With r2SCAN meta-GGA, we obtain for a substitutional Nb impurity at the Zr site in MgZrPd [#157] (1 in 9) a unit-cell parameter a of 7.442 Å, a c-axis lattice parameter of 3.513 Å, a mean distance between the dopant and its 11 nearest neighbours of 2.977 Å and a change in average atomic volume of -1.123 %. Calculations on the (110) surface of cubic BaF2 [Fm-3m] (8.7 Å film) with r2SCAN+rVV10 yield an electron affinity of 0.44 eV. With LC-ωPBE, we obtain for I substituting for Br (3-fold site) in Cs3Li2Br5 [Cm] (1 in 15) a calculated largest eigenvalue gap in the neighborhood of the Fermi level of 9.975 eV and a calculated energy gap between occupied and unoccupied states of 9.975 eV. Calculations on a substitutional Pb impurity at the Cu site in K2CuNbS4 [#70] (1 in 4) with r2SCAN+rVV10 yield a substitution energy E_sub of 1.88 eV.